C3SiTiV (space group P3m1) was studied in r2SCAN meta-GGA, where its lattice constant a equals 3.161 Å, its lattice constant c equals 8.029 Å, its density equals 3.893 g/cm³, its mean distance to the nearest neighbour equals 1.924 Å, its shortest distance from Ti to its first shell of neighbours equals 2.003 Å and its longest distance from Ti to its first shell of neighbours equals 2.111 Å.
AuBiGe (space group P3m1) was studied in r2SCAN meta-GGA, where its lattice constant a equals 4.059 Å, its lattice constant c equals 4.949 Å, its density equals 11.26 g/cm³, its mean distance to the nearest neighbour equals 2.704 Å and its mean distance from Bi to its 6 nearest neighbours equals 3.027 Å.
Experiment gives Ti2O (P-3m1) a = 2.96 Å (anti-CdI2 type, 298 K) and a density of 5 g/cm³ (hexagonal, X-ray density). Within r2SCAN meta-GGA, anti-CdI2-type Ti2O (space group P-3m1) is found to have a lattice constant a of 2.951 Å, a lattice constant c of 4.816 Å, a density of 5.109 g/cm³, a mean distance to the nearest neighbour of 2.140 Å and a mean distance from Ti to its 3 nearest neighbours of 2.140 Å.
SrPtGa (space group P63/mmc) was studied in r2SCAN meta-GGA, where its lattice constant a equals 4.320 Å, its lattice constant c equals 8.964 Å, its density equals 8.077 g/cm³ and its mean distance to the nearest neighbour equals 2.781 Å.
BeSe4Zn3 (space group Pm) ((010)-plane biaxial strain: +0.8%) was studied in r2SCAN meta-GGA, where its lattice constant a equals 6.483 Å, its lattice constant b equals 3.882 Å, its lattice constant c equals 6.839 Å, its density equals 5.027 g/cm³, its mean distance to the nearest neighbour equals 2.358 Å and its shortest distance from Zn to its first shell of neighbours equals 2.424 Å.
BiBr6CsSr (space group P312) was studied in r2SCAN meta-GGA, where its lattice constant a equals 7.726 Å, its lattice constant c equals 7.868 Å, its density equals 3.711 g/cm³, its mean distance to the nearest neighbour equals 2.985 Å, its shortest distance from Sr to its first shell of neighbours equals 3.052 Å and its longest distance from Sr to its first shell of neighbours equals 3.052 Å.
Within HSE06 hybrid DFT, Y5InN6 (space group P2/m) is found to have a lattice constant a of 5.940 Å, a lattice constant b of 3.431 Å, a lattice constant c of 8.364 Å, a density of 6.269 g/cm³, a mean distance to the nearest neighbour of 2.404 Å and a β of the conventional cell of 90.48 °.
Within r2SCAN meta-GGA, Mo2Ti2V (space group R-3m) is found to have a lattice constant a of 4.425 Å, a lattice constant c of 13.62 Å, a density of 7.306 g/cm³ and a mean distance to the nearest neighbour of 2.649 Å.
Cu3S3TaTe (space group R3m) was studied in r2SCAN meta-GGA, where its lattice constant a equals 8.072 Å, its lattice constant c equals 9.370 Å, its density equals 5.610 g/cm³, its mean distance to the nearest neighbour equals 2.355 Å and its mean distance from S to its 4 nearest neighbours equals 2.340 Å.
Within r2SCAN meta-GGA, Al2As3Ga (space group I-4m2) ((110)-plane biaxial strain: +2.4%) is found to have a lattice constant a of 4.020 Å, a lattice constant c of 17.40 Å, a density of 4.120 g/cm³, a mean distance to the nearest neighbour of 2.477 Å, a shortest distance from Ga to its first shell of neighbours of 2.480 Å and a longest distance from Ga to its first shell of neighbours of 2.480 Å.
HfSe2Te2Ti (space group P2/m) was studied in rVV10, where its lattice constant a equals 6.544 Å, its lattice constant b equals 3.773 Å, its lattice constant c equals 6.596 Å, its density equals 6.528 g/cm³, its mean distance to the nearest neighbour equals 2.700 Å and its β of the conventional cell equals 92.83 °.
Cl5Cs2ISn2 (space group Amm2) ((001)-plane biaxial strain: +2%) was studied in HSE06 hybrid DFT, where its lattice constant a equals 5.733 Å, its lattice constant b equals 12.17 Å, its lattice constant c equals 11.39 Å, its density equals 3.376 g/cm³, its mean distance to the nearest neighbour equals 2.929 Å and its shortest distance from Cs to its first shell of neighbours equals 3.596 Å.